Ta2RuNiSn2 (I-42d); r2SCAN+rVV10; calculated band gap: 0.42 eV
Ga2S3TeTl2 (P3m1); HSE06+D3(BJ); calculated band gap: 0.66 eV
Cd2HgSSe3Zn (Pmm2), -1.2% biaxial strain in the (001) plane; DFT-HSE06; calculated band gap: 1.10 eV
AuPd2V (P4/mmm); MS1; calculated band gap: 0.00 eV
Hf2S3Se3V (P3m1), on the lattice of Hf2SnS3Se3; PBEsol+DMFT; calculated band gap: 0.00 eV
MgS (P42/mnm), at 6 GPa; DFT-PBEsol; calculated band gap: 2.87 eV
Ba4CuPt2Sb4Zn (Imm2); DFT-HSE06; calculated band gap: 0.00 eV
Ruddlesden–Popper LaNaO4Ti; GW (G0W0@r2SCAN); calculated band gap: 4.65 eV
Cd2S3Zn (Cmc21); DFT-HSE06; calculated band gap: 2.54 eV
Cs2KNa3Rb2S4 (Fmm2); DFT-r2SCAN; calculated band gap: 2.87 eV
O2PbV (R-3m), +1% uniaxial strain along [11-20]; DFT-HSE06; calculated band gap: 0.00 eV
Hf3ZrC4 (Pm-3m); HSE03; calculated band gap: 0.00 eV
La4Ir4NiPd (C2/m); DFT-HSE06; calculated band gap: 0.00 eV
As3B4N (Amm2); HSE03; calculated band gap: 0.17 eV
SO2 (P212121); r2SCAN+D3(BJ)-ATM; calculated band gap: 2.92 eV
TaW5 (Cmmm), at 3 GPa; DFT-HSE06; calculated band gap: 0.00 eV
AuPY (P-6m2); DFT-HSE06; calculated band gap: 0.00 eV
Al2BiSbTe4 (P2/m), at 3 GPa; DFT-r2SCAN; calculated band gap: 0.00 eV
theta-Al2Cu (I4/mcm); r2SCAN+rVV10; calculated band gap: 0.00 eV [measured: band gap = 0 eV (Al2Cu type, a metal, no gap)]
AgBO2 (I-42d); DFT-PBEsol; calculated band gap: 1.21 eV
STa6Te3 (Amm2), -3% uniaxial strain along [010]; HISS+SOC; calculated band gap: 0.00 eV
Hf4CN3 (Cmmm), on the lattice of Ti4CN3; DFT-r2SCAN; calculated band gap: 0.00 eV
AsCaLaTe (R3m); DFT-HSE06; calculated band gap: 1.30 eV
D022 Pd3V, -1% biaxial strain in the (001) plane; HISS; calculated band gap: 0.00 eV
AgAl2AsSe2 (I-4m2); DFT-HSE06; calculated band gap: 1.89 eV
CdO3Zn2 (Immm); DFT-HSE06; calculated band gap: 1.81 eV
CN4Na4Si (C2/m); r2SCAN+SOC; calculated band gap: 1.43 eV
AgScS2 (P3m1); r2SCAN-L; calculated band gap: 1.72 eV
rhombohedral S2W, at 1.5 GPa; HSEsol; calculated band gap: 1.41 eV [measured: S2W (3R, R3m) at ambient pressure: optical gap = 2.07 eV]
Sc2Te3 (C2/c); DFT-HSE06; calculated band gap: 0.61 eV
Al2BN3 (Cc), +2% biaxial strain in the (100) plane; PBE0-1/3; calculated band gap: 5.54 eV
ZrSn3S6Te2 (P3m1); r2SCAN+D3(BJ)+SOC; calculated band gap: 0.00 eV